Co3In2P4 (Pmc21) was studied in r2SCAN+rVV10, where its E_f equals -0.25 eV atom⁻¹.
Within DFT (r2SCAN), AuInGa2O6 (Cm) is found to have an E_f of -1.38 eV atom⁻¹.
NiPo (P4/nmm) was studied in r2SCAN+rVV10, where its E_f equals 0.04 eV atom⁻¹.
Within DFT (r2SCAN), CaNi5N4 (R-3m) is found to have an E_f of 0.01 eV atom⁻¹.
Zn4As2Se (P-4m2) was studied in r2SCAN+rVV10, where its E_f equals -0.37 eV atom⁻¹.
Mo7Si3 (P2/m) (nonmagnetic calculation) was studied in DFT (r2SCAN), where its E_f equals -0.25 eV atom⁻¹.
Within DFT (r2SCAN), La2Ca2O5 (P-3) is found to have an E_f of -3.42 eV atom⁻¹.
Within DFT (r2SCAN), AlGa2B3 (P-3) is found to have an E_f of 0.07 eV atom⁻¹.
diphosphorus pentaselenide (P-1) (nonmagnetic calculation) was studied in r2SCAN+rVV10, where its E_f equals 0.01 eV atom⁻¹.
Cu4SiTe4 (P2221) was studied in HSEsol, where its E_f equals -0.08 eV atom⁻¹.
Cu3WAs4 (Cm) was studied in r2SCAN+rVV10, where its E_f equals 0.01 eV atom⁻¹.
Cr6Ti5HfGe6 (P-62m) was studied in DFT (r2SCAN), where its E_f equals -0.44 eV atom⁻¹.
Bi2Hg3P4 (F222) was studied in r2SCAN+rVV10, where its E_f equals 0.13 eV atom⁻¹.
Within DFT (r2SCAN), SrY3Cu4O8 (R-3m) is found to have an E_f of -2.38 eV atom⁻¹.
Within DFT (r2SCAN), W40Ta10KTe10 (I4/m) is found to have an E_f of -0.01 eV atom⁻¹.
MoNi3O6 (P21/c) was studied in r2SCAN+U, where its E_f equals -1.50 eV atom⁻¹.
Within DFT (r2SCAN), SnZn3Rh4 (R-3m) is found to have an E_f of -0.52 eV atom⁻¹.
BiPtAlSe4 (P4/nmm) was studied in r2SCAN+rVV10, where its E_f equals -0.31 eV atom⁻¹.
AuGe2SiAs3 (R3m) was studied in r2SCAN+rVV10, where its E_f equals 0.07 eV atom⁻¹.
Within r2SCAN+U+rVV10, MnB2O4 (Pbcn) is found to have an E_f of -2.46 eV atom⁻¹.
Within DFT (r2SCAN), scandium orthoborate (P-1) is found to have an E_f of -3.10 eV atom⁻¹.
GaCr2Ge (Cmmm) was studied in DFT (r2SCAN), where its E_f equals -0.01 eV atom⁻¹.
Within r2SCAN+U, VFeLa2O6 (P21/c) is found to have an E_f of -3.05 eV atom⁻¹.
Within DFT (r2SCAN), Sr2LaScO5 (C2) is found to have an E_f of -3.41 eV atom⁻¹.